Calculated properties

According to transition-state theory on rev-vdW-DF2//r²SCAN+rVV10 (no better than guessing on published processes), the initial uptake of (diisopropylamino)silane after the inhibitor aniline (100 Pa; a full layer wherever it stays) on clean W(110) vs. a-Si3N4 bearing 4.3 NH2/nm² and 4.3 NH/nm² (under 10 Pa of precursor) (remark: this method missed its lab check on sticking probabilities; first steps on ideal surfaces, not a film's selectivity; one patch of a glass that a learned potential made; the slab has a lower form; this approach missed its lab check on selectivity; uptake on Si3N4 may be too low; uptake on W(110) may be too high) has a base-10 logarithm of the uptake rate on W(110) relative to Si3N4 at 150 °C of 13.3, a base-10 logarithm of the uptake rate on W(110) relative to Si3N4 at 250 °C of 12.0 and a base-10 logarithm of the uptake rate on W(110) relative to Si3N4 at 350 °C of 11.1.